Simulation summary

LaY₂Ni₄Zn₂ [C2/m, monoclinic], Gd substitutional on La (Gd(La)), 1/4 substitution; DFT-PBEsol; unit cell dimension a 9.602 Å; b-axis length 4.102 Å; lattice parameter c 8.067 Å; average bond length at the dopant site (2 nearest neighbors) 2.689 Å; volumetric strain based on volume per atom -0.674 %
Ag₂CdSiSeTe₃ [Cm, monoclinic], (010) slab, 17.5 Å thin film; r²SCAN+D3(BJ); CBM depth below vacuum 4.40 eV